First-principles data

PW91 gives ordered Sn$_{0.8}$Ge$_{0.2}$Se$_{0.2}$Te$_{0.8}$ (R3m) a mean electron effective mass of 0.37 m_e.

vdW-DF-cx predicts that Sc$_2$LuAlO$_6$ (P$\bar{6}$m2) has a mean electron effective mass of 0.58 m_e.

GGA-PBEsol predicts that an atomically thin sheet of CdI$_2$ (in-plane strain: +2%, biaxial) has a mean electron effective mass of 0.47 m_e.

AM05 predicts that InBN$_2$ (R3m) (pressure: 10 GPa) has a mean electron effective mass of 0.19 m_e.